Crystal & System & Functional & Remark & Result \\
\hline
polar orthorhombic (Pca21) Hf0.5Zr0.5O2 with Al on 6.25% of the cation sites and compensating vacancies on 1.56% of the O sites & (001) film at -3% biaxial strain, one quasi-random Hf15Zr15Al2O63 cell & PBEsol & not checked against measurements & lattice parameter a 5.073 Å; b-axis length 4.864 Å; c 5.144 Å \\
planar-constrained hexagonal h-AlN with 16.7% of the cations replaced by Mg and 8.33% by Ta & lattice-matched in plane to wurtzite (0001), biaxially strained by +2%, one SQS supercell (Al$_{36}$Mg$_8$Ta$_4$N$_{48}$) & r2SCAN & not checked against measurements & lattice parameter a 3.247 Å; c 4.346 Å \\
zinc-blende-type Ga$_{0.75}$Sc$_{0.25}$N alloyed with Lu at a cation fraction of 8.33% & fully relaxed Ga$_{32}$Sc$_{12}$Lu$_4$N$_{48}$ supercell, one special quasi-random structure & r2SCAN & not checked against measurements & lattice parameter a 4.644 Å \\
scandium-doped wurtzite AlN (33.3% of cation sites) & (0001)-oriented film at +2% biaxial strain, single Al$_{32}$Sc$_{16}$N$_{48}$ special quasirandom structure & LDA & not checked against measurements & lattice parameter a 3.310 Å; c 4.750 Å \\